Computed values

neighborite (NaMgF3), (010) surface plane, top layer NaF, then F, from the bulk band edges / hybrid DFT (HSE06) / ionization potential (IP) 9.20 eV
LiMg4Ru2H13(0001) surface (P63/mmc), top layer MgH3, then Ru, from the bulk band edges / DFT (r2SCAN) / ionization potential (IP) 5.64 eV
LaCoSeO6(10-10) surface (P312), top layer Co, then 2 O, from the bulk band edges / r²SCAN+U / ionization potential (IP) 6.80 eV
Ni2GaSbO6(11-20) surface (R3), top layer O, then O, O and Ni2GaSb, from the bulk band edges / r²SCAN+U / ionization potential (IP) 7.75 eV
CsYMo2O8 (P2/c), (100) surface, ending in half a plane of Cs over O, from the bulk band edges / DFT (r2SCAN) / ionization potential (IP) 5.21 eV
LiSrBi (Pnma), (001) surface, ending in Sr over Bi, from the bulk band edges / r²SCAN+rVV10 / ionization potential (IP) 2.28 eV
CuSeO4·5H2O (P-1), (01-1) surface, ending in O (out of O2H) over H, OH, OH (out of O2H) and OH, from the bulk band edges / r²SCAN+rVV10 / ionization potential (IP) 6.60 eV
As2Te2S (R-3m), (0001) surface, ending in Te over As, from the bulk band edges / r²SCAN+rVV10 / ionization potential (IP) 4.87 eV
CuMn(PO4)2(10-1) surface (P21/m), top layer 2 O, then O, from the bulk band edges / hybrid DFT (HSE06) / ionization potential (IP) 8.87 eV
DyPtSb(110) surface (F-43m), top layer DyPtSb, then DyPtSb, from the bulk band edges / hybrid DFT (HSE06) (remark: 4f levels left out) / ionization potential (IP) 3.79 eV
Na2O2·8H2O(001) surface (C2/c), top layer OH2 (out of O2H3), then H, from the bulk band edges / hybrid DFT (HSE06) / ionization potential (IP) 5.99 eV
Ba2CuF6(102) surface (I4/mmm), top layer half a layer of F, then Ba, from the bulk band edges / hybrid DFT (HSE06) / ionization potential (IP) 7.03 eV
Ga2GeO4 (Ama2), (100) surface, ending in O over Ga, from the bulk band edges / hybrid DFT (HSE06) / ionization potential (IP) 7.21 eV
AsPO5(011) surface (P212121), top layer O, then O, P and 2 O, from the bulk band edges / DFT (r2SCAN) / ionization potential (IP) 8.98 eV
Ba3PtS2 (Immm), (010) surface, ending in Ba3PtS2 over Ba3PtS2, from the bulk band edges / r²SCAN+rVV10 / ionization potential (IP) 4.44 eV
Zn4TeSe3(110) surface (P-43m), top layer Zn2Se2, then Zn2TeSe, from the bulk band edges / r²SCAN+rVV10 / ionization potential (IP) 5.71 eV
Ho2Zn(SO4)2(TeO3)2 (P-1), (011) surface, ending in O over half a plane of S2O2, O, O and Ho, from the bulk band edges / hybrid DFT (HSE06) (remark: 4f levels left out) / ionization potential (IP) 10.53 eV
delafossite LaCuO2(02-21) surface (R-3m), top layer half a layer of La, then O, from the bulk band edges / hybrid DFT (HSE06) / ionization potential (IP) 4.22 eV
Bi2OS2(001) surface (P4/nmm), top layer S, then Bi, from the bulk band edges / hybrid DFT (HSE06) / ionization potential (IP) 5.42 eV
Ag3AuS2(02-21) surface (R32), top layer S, then Ag, from the bulk band edges / DFT (r2SCAN) / ionization potential (IP) 5.76 eV
Hg2ZnTe3 (Cc), (010) surface, ending in Te over HgZnTe, from the bulk band edges / r²SCAN+rVV10 / ionization potential (IP) 5.09 eV
PbSnS3 (Pnma), (100) surface, ending in Pb over S (out of SnS), S, Sn (out of SnS), S, Pb and S, from the bulk band edges / r²SCAN+rVV10 / ionization potential (IP) 4.38 eV
ScGaO3(110) surface (C2/c), top layer O, then Sc, from the bulk band edges / hybrid DFT (HSE06) / ionization potential (IP) 7.79 eV
Sr2YCu2GaO7 (Ima2), (310) surface, ending in Cu over SrO2, from the bulk band edges / DFT (r2SCAN) / ionization potential (IP) 4.94 eV